Calculated properties

Compound  Symmetry  Case  Functional  Remark  Isotropic hyperfine constant a_iso of ¹³⁹La [MHz]  Axial component T of the ¹³⁹La A-tensor (A∥ = a_iso + 2T) [MHz]
hexagonal La₂O₃  P-3m1  Zr–vacancy complex (Zr_La–V_O), charge +2, spin 1/2, on the O site with 4 La at a mean 2.39 Å, about C3v symmetry, nucleus: La with 6 O at 2.36 to 2.65 Å, with the most spin, mean of 3 alike  DD-PBE0 on HSE06 geometries  hardly checked against measurements for such a metal; the orbital term is left out, and may be large; the isotropic part lacks core polarization  233  25.7